compound	symmetry	theory	remark	alloy formation enthalpy from the C2/c parent compounds Ag2Au and Pt2Au [meV atom⁻¹]
AgPtAu	C2/c	LAK	doubtful: it includes the strain energy of another functional's geometry	-27.71